{"compound": "calcium magnesium oxide (CaMg3O4)", "space_group": "#47", "system": "neutral O monovacancy (site 2 of 3), periodic cell with 32 atoms", "method": "HSE06", "avg. 1NN radial relaxation around the defect (+ outward, − inward) [Å]": 0.037, "maximum host-atom displacement Δr_max [Å]": 0.043}
{"compound": "HfPTe", "space_group": "#12", "system": "neutral Hf monovacancy, periodic cell with 30 atoms", "method": "r2SCAN", "avg. 1NN radial relaxation around the defect (+ outward, − inward) [Å]": -0.014, "maximum host-atom displacement Δr_max [Å]": 0.179}
{"compound": "intermetallic SrIr4Zn8", "space_group": "#12", "system": "neutral Ir monovacancy, periodic cell with 26 atoms", "method": "r2SCAN", "avg. 1NN radial relaxation around the defect (+ outward, − inward) [Å]": 0.019, "maximum host-atom displacement Δr_max [Å]": 0.157}
{"compound": "Mo4SSe2Te5", "space_group": "#8", "system": "neutral Mo monovacancy (site 3 of 4), periodic cell with 24 atoms", "method": "r2SCAN+rVV10", "avg. 1NN radial relaxation around the defect (+ outward, − inward) [Å]": 0.019, "maximum host-atom displacement Δr_max [Å]": 0.469}
{"compound": "lithium lutetium nickel germanide (LiLuNiGe)", "space_group": "#216", "system": "neutral Lu monovacancy, periodic cell with 32 atoms", "method": "r2SCAN", "avg. 1NN radial relaxation around the defect (+ outward, − inward) [Å]": -0.471, "maximum host-atom displacement Δr_max [Å]": 0.989}
{"compound": "intermetallic Co5Pt6Ni", "space_group": "#71", "system": "neutral antisite Ni on the Co sublattice (site 2 of 3), periodic cell with 36 atoms", "method": "r2SCAN", "avg. 1NN radial relaxation around the defect (+ outward, − inward) [Å]": -0.001, "maximum host-atom displacement Δr_max [Å]": 0.036}
{"compound": "intermetallic Mg3Pt4Zn", "space_group": "#139", "system": "neutral antisite Pt on the Mg sublattice (next to 4 Mg and 8 Pt), periodic cell with 32 atoms", "method": "r2SCAN", "avg. 1NN radial relaxation around the defect (+ outward, − inward) [Å]": -0.010, "maximum host-atom displacement Δr_max [Å]": 0.100}
{"compound": "YSc2AlN4", "space_group": "C2/m", "system": "neutral Sc vacancy, 32-atom cell", "method": "r2SCAN", "avg. 1NN radial relaxation around the defect (+ outward, − inward) [Å]": 0.174, "maximum host-atom displacement Δr_max [Å]": 0.278}